First-principles data

NbSeBr (#160)
functional: DFT-HSE06
calculated bandgap energy: 1.11 eV

C$_{12}$H$_9$NO$_4$ (#2)
functional: r2SCAN+rVV10 shifted to the HSE06 gap
zero-frequency electronic refractive index: 1.79
ε$_{inf}$: 3.19
n at 589 nm: 1.84
long-wavelength birefringence: 0.377
589 nm birefringence: 0.436
Abbe number: 19